Simulation summary

C7H12 [P-1, triclinic] / HSE06+D3 / heat of formation -0.14 eV/atom
K3Cu3P2 [R-3m, rhombohedral] / r2SCAN+rVV10 / heat of formation -0.40 eV/atom
Cs2I4O11 [P21] / DFT-HSE06 / heat of formation -0.57 eV/atom
BaZnSiS4 [Ama2, orthorhombic] / r2SCAN+rVV10 / heat of formation -1.40 eV/atom
BiO2 [P6/mmm, hexagonal] / DFT-r2SCAN / heat of formation -0.70 eV/atom
columbite IrO2 / DFT-PBEsol / heat of formation -0.80 eV/atom; vs lab value: IrO2 (P42/mnm): formation enthalpy = -241.5 kJ/mol (298 K)
Y4BS3 [I4/mmm, tetragonal] / DFT-PBEsol / heat of formation -1.73 eV/atom
SrHgHfZrO6 [Pc] / DFT-r2SCAN / heat of formation -2.96 eV/atom
Re2AlB2 [Cmmm, orthorhombic] / r2SCAN+rVV10 / heat of formation -0.25 eV/atom
Mn2Ni3Sb2 [Immm, orthorhombic] / DFT-r2SCAN / heat of formation -0.14 eV/atom
FeCrRhO4 [Imma] / r2SCAN+U / heat of formation -1.66 eV/atom
Fe2TeO6 [P42/mnm] / r2SCAN+U / heat of formation -1.51 eV/atom